Co3Ag4Cu (P2/m), +1.5% biaxial strain in the (001) plane, other dimensions held by EAM (force field) -> strain energy 6.450 meV per atom, mean in-plane stress σ∥ (positive = tensile) 4.582 GPa